Simulation summary

r²SCAN predicts that a (001)-oriented NbPS surface [#71] (18.0 Å film) has a surface formation energy of 1.3 J m-2.
PBEsol predicts that MoCr3B4 [#38] has a N(E) within ~0.4 eV of EF of 0.630 states/eV per atom.